DFT results

Crystal & Space group & System & Functional & Remark & Result \\
\hline
CaLaPd$_{4}$Ga$_{2}$ intermetallic & - & (11$\bar{2}$0)-oriented slab, ca. 9 Å thick, outermost calcium exchanged for barium & v2-sregTM & - & DOS within ~0.2 eV of E$_{F}$ 0.596 states/eV per atom \\
Hf$_{2}$ZnIn intermetallic & - & (110)-oriented slab, ca. 8 Å thick, outermost indium exchanged for aluminum & r2SCAN meta-GGA & - & DOS within ~0.2 eV of E$_{F}$ 0.892 states/eV per atom \\
rhombohedral Sr$_{2}$RhGa intermetallic & R3m, #160 & (11$\bar{2}$0) slab, t$_{film}$ = 6.4 Å & DFT (PBEsol) & - & DOS within ~0.2 eV of E$_{F}$ 0.794 states/eV per atom \\
InSn & I41/amd & (110) surface, 3.4 Å film & BEEF-vdW & doubtful & DOS within ~0.2 eV of E$_{F}$ 0.663 states/eV per atom \\
tetragonal ScTiCo$_{2}$ intermetallic & P4/mmm, #123 & (110) slab, t$_{film}$ = 6.3 Å & DFT-LDA & - & DOS within ~0.2 eV of E$_{F}$ 0.858 states/eV per atom; max. atomic spin moment m$_{s}$ 0.000 μ_B \\
Cu$_{8}$Al intermetallic & - & (100)-oriented slab, roughly 8 Å in thickness, a {110} face of the cubic parent, outermost copper substituted with silver & DFT (PBEsol) & doubtful & DOS within ~0.2 eV of E$_{F}$ 0.298 states/eV per atom \\
rhombohedral MnPt$_{2}$Al$_{4}$ intermetallic & R$\bar{3}$m, #166 & (10$\bar{1}$1) slab, t$_{film}$ = 10.8 Å & DFT (PBEsol) & - & DOS within ~0.2 eV of E$_{F}$ 0.532 states/eV per atom; spin polarization P close to the Fermi level -57.18 %; max. atomic spin moment m$_{s}$ 2.380 μ_B \\
Ba2Rh2Zn & R-3m & (11-20) surface, 6.7 Å film & DFT-LDA & - & DOS within ~0.2 eV of E$_{F}$ 0.546 states/eV per atom \\
tetragonal Fe$_{2}$CoB$_{2}$ (iron cobalt boride) & P4/mbm, #127 & (101) slab, t$_{film}$ = 3.8 Å & HSE06 hybrid DFT & - & DOS within ~0.2 eV of E$_{F}$ 0.209 states/eV per atom; spin polarization P close to the Fermi level 28.98 %; max. atomic spin moment m$_{s}$ 3.010 μ_B \\
hexagonal LuCuIn intermetallic & P$\bar{6}$2m, #189 & (10$\bar{1}$0) slab, t$_{film}$ = 18.9 Å & AM05 & - & DOS within ~0.2 eV of E$_{F}$ 0.550 states/eV per atom \\
hexagonal CaY$_{3}$ intermetallic & P6$_{3}$/mmc, #194 & (10$\bar{1}$0) slab, t$_{film}$ = 12.6 Å & r2SCAN meta-GGA & - & DOS within ~0.2 eV of E$_{F}$ 1.963 states/eV per atom \\
SrTiSb2 & R-3m & - & DFT (PBEsol) & - & DOS within ~0.2 eV of E$_{F}$ 0.392 states/eV per atom; mean Fermi velocity ⟨v$_{F}$⟩ 4.243 10⁵ m/s; Hill-averaged shear modulus G$_{H}$ 27.10 GPa; E$_{Hill}$ 70.13 GPa; elastic modulus C$_{11}$ 89.02 GPa; elastic modulus C$_{12}$ 29.83 GPa \\
cubic ZrTiMoPd intermetallic & F$\bar{4}$3m, #216 & (110) slab, t$_{film}$ = 9.1 Å & HSE06 hybrid DFT & - & DOS within ~0.2 eV of E$_{F}$ 0.555 states/eV per atom \\
rhombohedral Ti$_{2}$Ta$_{2}$Ru$_{3}$Cu intermetallic & R3m, #160 & (11$\bar{2}$0) slab, t$_{film}$ = 6.6 Å & DFT (PBEsol) & - & DOS within ~0.2 eV of E$_{F}$ 0.849 states/eV per atom \\
fluorite-type PtSn$_{2}$ & Fm$\bar{3}$m, #225 & - & HSE12s+SOC & - & DOS within ~0.2 eV of E$_{F}$ 0.290 states/eV per atom; mean Fermi velocity ⟨v$_{F}$⟩ 9.463 10⁵ m/s \\
tetragonal ordered LaP$_{0.5}$As$_{0.5}$ & P4/mmm, #123 & - & DFT (PBEsol) & - & DOS within ~0.2 eV of E$_{F}$ 0.110 states/eV per atom; Hill-averaged shear modulus G$_{H}$ 44.37 GPa; E$_{Hill}$ 111.1 GPa; elastic modulus C$_{11}$ 130.6 GPa; elastic modulus C$_{12}$ 68.99 GPa; elastic modulus C$_{13}$ 24.30 GPa \\
CsCl-type ScAg(110) surface & - & t$_{film}$ = 14.4 Å & r2SCAN meta-GGA & - & DOS within ~0.2 eV of E$_{F}$ 0.908 states/eV per atom \\
Ti6VRh5 & Cmmm & (010) surface, 12.9 Å film & r2SCAN+SOC & - & DOS within ~0.2 eV of E$_{F}$ 0.798 states/eV per atom \\
tetragonal Y$_{3}$AgZn$_{2}$ intermetallic & P4/mmm, #123 & - & WC & - & DOS within ~0.2 eV of E$_{F}$ 0.954 states/eV per atom \\
monoclinic Ta$_{2}$WGe$_{3}$Si$_{3}$(001) surface & C2, #5 & t$_{film}$ = 19.8 Å & OFR2 & - & DOS within ~0.2 eV of E$_{F}$ 0.459 states/eV per atom \\
RhPdAgIn & F-43m & - & DFT (PBEsol) & - & DOS within ~0.2 eV of E$_{F}$ 0.215 states/eV per atom; mean Fermi velocity ⟨v$_{F}$⟩ 8.397 10⁵ m/s; Hill-averaged shear modulus G$_{H}$ 55.03 GPa; E$_{Hill}$ 148.7 GPa; elastic modulus C$_{11}$ 197.7 GPa; elastic modulus C$_{12}$ 151.3 GPa \\
rhombohedral Hf$_{3}$C$_{2}$ (hafnium carbide) & R$\bar{3}$m, #166 & (11$\bar{2}$0) slab, t$_{film}$ = 6.5 Å & HISS & - & DOS within ~0.2 eV of E$_{F}$ 0.370 states/eV per atom \\
orthorhombic Ta$_{8}$Pt intermetallic & Fmmm, #69 & (001) slab, t$_{film}$ = 13.6 Å & v2-sregTM & - & DOS within ~0.2 eV of E$_{F}$ 1.019 states/eV per atom \\
rhombohedral RuPt$_{2}$Al$_{4}$ intermetallic & R$\bar{3}$m, #166 & (10$\bar{1}$1) slab, t$_{film}$ = 10.8 Å & r2SCAN+rVV10 & - & DOS within ~0.2 eV of E$_{F}$ 0.376 states/eV per atom \\
rhombohedral IrCo$_{2}$Al$_{4}$ intermetallic & R$\bar{3}$m, #166 & (0001) slab, t$_{film}$ = 12.9 Å & TM & - & DOS within ~0.2 eV of E$_{F}$ 0.621 states/eV per atom \\
trigonal PtAg intermetallic & P$\bar{3}$m1, #164 & (0001) slab, t$_{film}$ = 9.5 Å & DFT-LDA & - & DOS within ~0.2 eV of E$_{F}$ 0.873 states/eV per atom \\
tetragonal SrIrGe$_{3}$ (strontium iridium germanide) & I4mm, #107 & (100) slab, t$_{film}$ = 13.3 Å & r2SCAN+SOC & - & DOS within ~0.2 eV of E$_{F}$ 0.431 states/eV per atom \\
trigonal Hf$_{2}$CoCuGe$_{2}$ (hafnium cobalt copper germanide) & P3m1, #156 & - & SCAN+rVV10 & - & DOS within ~0.2 eV of E$_{F}$ 0.235 states/eV per atom \\
tetragonal V$_{4}$MoPt$_{5}$ intermetallic & P4/mmm, #123 & (110) slab, t$_{film}$ = 3.8 Å & HSE06 hybrid DFT & - & DOS within ~0.2 eV of E$_{F}$ 0.813 states/eV per atom \\
tetragonal TaSi$_{2}$C$_{3}$(100) surface & I$\bar{4}$m2, #119 & t$_{film}$ = 7.9 Å & r2SCAN meta-GGA & - & DOS within ~0.2 eV of E$_{F}$ 0.423 states/eV per atom \\
tetragonal V$_{3}$Ni$_{2}$ intermetallic & I4/mmm, #139 & - & DFT (PBEsol) & - & DOS within ~0.2 eV of E$_{F}$ 0.933 states/eV per atom \\
orthorhombic YIr$_{2}$B$_{2}$ (yttrium iridium boride) & Fddd, #70 & - & r2SCAN meta-GGA & - & DOS within ~0.2 eV of E$_{F}$ 0.429 states/eV per atom \\